With r²SCAN+rVV10, we obtain for the band of the O-H stretch of OH bonded to Si (one mode per cell) at the reacting site before the step (O)2Hf(NEtMe)2* + H2O → (O)2Hf(NEtMe)(OH)* + HNEtMe (earlier: Hf(NEtMe)4 binds at O-H and loses NEtMe as HNEtMe, then the grafted group loses NEtMe as HNEtMe to another O-H) on a-SiO2 (4.1 OH/nm²) (lateral cell size 1.5 nm²) (remark: such values missed their lab check in r2SCAN+rVV10; one small patch, and a learned potential made the glass) a harmonic wavenumber of 3827 cm-1, an anharmonic wavenumber (Morse estimate) of 3643 cm-1 and a harmonic wavenumber with D in place of H of 2786 cm-1.